Simulation summary

formula; system; method; ε_HOMO relative to E_vac on the atom's side [eV]; LUMO energy referenced to vacuum at the atom-bearing face [eV]
isolated Sc atom on free-standing monolayer h-BN with a four-atom hole (one N and its 3 neighbours) passivated by one H on each of its 6 rim atoms; adsorption minimum, periodically repeated 74-atom sheet; r2SCAN+rVV10; -3.46; -2.27
single Zr atom on freestanding monolayer 1H-MoSe2 with a V_Mo defect; adsorption minimum, periodically repeated 80-atom sheet; r2SCAN+rVV10; -4.42; -4.12
single V atom on freestanding 1H-WSe2 monolayer with two adjacent Se vacancies in the top Se layer; adsorption from the upper side, 79 sheet atoms per supercell; r2SCAN+rVV10; -4.91; -4.02
one Re atom on a free-standing InSe monolayer missing one Se atom from its upper face; adsorption from the upper side, 63 sheet atoms per supercell; r2SCAN+rVV10; -5.67; -4.93